First-principles data

1. cubic HfN (100)/cubic Rb2TeCl6 (100): r2SCAN+rVV10 with HSE06 band edges (remark: this method failed a lab check: a barrier's change between two metals on one substrate) Ec − EF at the interface 1.36 eV, EF − Ev at the interface 1.72 eV
2. ZrO2 (110) (polar orthorhombic hafnia structure)/RuAl (110) interface: r2SCAN+rVV10 with HSE06 band edges Ec − EF at the interface 2.01 eV
3. fluorite-type PrH2 (111)/orthorhombic Bi2O2S (021): r2SCAN+rVV10 with HSE06 band edges (remark: this method failed a lab check: a barrier's change between two metals on one substrate; 4f levels left out) Ec − EF at the interface -0.864 eV, EF − Ev at the interface 2.20 eV
4. TiSi2 (001) (Cmcm)/hexagonal CaTa4O11 (11-22): r2SCAN+rVV10 with HSE06 band edges (remark: this method failed a lab check: a barrier's change between two metals on one substrate) Ec − EF at the interface 0.768 eV, EF − Ev at the interface 4.18 eV
5. Im-3m Ta(111) on R-3m RbTmS2(0001), fit 2: r2SCAN+rVV10 with HSE06 band edges (remark: this method failed a lab check: a barrier's change between two metals on one substrate; 4f levels left out) Ec − EF at the interface 2.87 eV, EF − Ev at the interface 0.317 eV
6. Fm-3m ErSb(100) on Fd-3m Ge(110), fit 2: r2SCAN+rVV10 with HSE06 band edges (remark: this method failed a lab check: a barrier's change between two metals on one substrate; 4f levels left out) Ec − EF at the interface 0.671 eV, EF − Ev at the interface -0.000531 eV
7. rhombohedral Bi3Se4 (0001)/fluorite CaF2 (111): r2SCAN+rVV10 with HSE06 band edges (remark: this method failed a lab check: a barrier's change between two metals on one substrate) Ec − EF at the interface 4.76 eV, EF − Ev at the interface 4.73 eV
8. hexagonal ZrB2 (10-11)/hexagonal Sc2O2S (0001): r2SCAN+rVV10 with HSE06 band edges (remark: this method failed a lab check: a barrier's change between two metals on one substrate) Ec − EF at the interface 0.688 eV, EF − Ev at the interface 2.55 eV
9. bcc V (110)/rhombohedral InSe (0001): r2SCAN+rVV10 with HSE06 band edges (remark: this method failed a lab check: a barrier's change between two metals on one substrate) Ec − EF at the interface 0.583 eV, EF − Ev at the interface 0.541 eV
10. Pb/AlGaAs2 (110) contact: r2SCAN with HSE06 band edges (remark: this method failed a lab check: a barrier's change between two contacts on one III–V crystal; this method failed a lab check: a barrier's change between two nitrides or other such compounds on Si or Ge) Ec − EF at the interface 1.16 eV, EF − Ev at the interface 0.575 eV
11. tetragonal TiAl3 (112)/rhombohedral LaAlO3 (10-14): r2SCAN+rVV10 with HSE06 band edges (remark: this method failed a lab check: a barrier's change between two metals on one substrate) Ec − EF at the interface 0.865 eV, EF − Ev at the interface 4.38 eV
12. Im-3m Nb(100) on P-421m BaSe3(001): r2SCAN+rVV10 with HSE06 band edges (remark: this method failed a lab check: a barrier's change between two metals on one substrate) Ec − EF at the interface 1.41 eV, EF − Ev at the interface 0.450 eV
13. L12 VRh3 (100)/orthorhombic Sb2S3 (100): r2SCAN+rVV10 with HSE06 band edges (remark: this method failed a lab check: a barrier's change between two metals on one substrate) Ec − EF at the interface 1.43 eV, EF − Ev at the interface 0.353 eV
14. Cmcm NiB(110) on Pmc21 AlInN2(100) [wurtzite (11-20)], fit 2: r2SCAN+rVV10 with HSE06 band edges (remark: this method failed a lab check: a barrier's change between two metals on one substrate) Ec − EF at the interface 0.807 eV, EF − Ev at the interface 1.71 eV
15. tetragonal Pd4Se (110)/trigonal BaMg2As2 (10-11): r2SCAN+rVV10 with HSE06 band edges (remark: this method failed a lab check: a barrier's change between two metals on one substrate) Ec − EF at the interface 1.10 eV, EF − Ev at the interface 0.475 eV
16. cubic Ba3SnO (110)/hexagonal MoS2 (0001): r2SCAN+rVV10 with HSE06 band edges (remark: this method failed a lab check: a barrier's change between two metals on one substrate) Ec − EF at the interface 0.348 eV, EF − Ev at the interface 1.10 eV